Compound, Space group, System, Theory, Remark, Result
Ga3InN4, Amm2, "+2% biaxial strain parallel to (001), zero out-of-plane strain", r2SCAN, -, strain energy per atom 11.20 meV/atom; ⟨σ∥⟩ (tension positive) 7.122 GPa
H2S3SeY2, Pm, "ε = +1.5% along [010], all other strain components zero", optB88-vdW, -, strain energy per atom 1.169 meV/atom; uniaxial stress σ (positive in tension) 1.140 GPa
Ag2PbS4Sr, I-42m, uniaxial strain ∥ [100]: -0.75%, PET-MAD-S 1.6 (machine-learned potential), -, strain energy per atom 0.372 meV/atom; uniaxial stress σ (positive in tension) -0.657 GPa
half-Heusler RuTeZr, -, "ε = +2.4% along [111], all other strain components zero", LDA, -, strain energy per atom 8.473 meV/atom; uniaxial stress σ (positive in tension) 5.585 GPa
TiSnPtS6, R3, "+2.4% biaxial strain in the (0001) plane, other dimensions held", SevenNet-0+D3(BJ) (machine-learned potential), doubtful: it relaxed to a cell whose proportions differ from the given one's by over 8%, strain energy per atom 9.214 meV/atom; ⟨σ∥⟩ (tension positive) 3.033 GPa
CuPt-ordered Ga2AsSb, R3m, -1.5% biaxial strain in the (0001) plane, PET-MAD-S 1.6 (machine-learned potential), -, strain energy per atom 4.649 meV/atom; ⟨σ∥⟩ (tension positive) -1.968 GPa
InGaSb2, P-4m2, +5.4% shear strain between [110] and [001], SOGGA, -, strain energy per atom 8.369 meV/atom; τ 1.636 GPa
K2CaCdSb2, P-4m2, +2.4% uniaxial strain along [100], r2SCAN, -, strain energy per atom 2.604 meV/atom; uniaxial stress σ (positive in tension) 0.990 GPa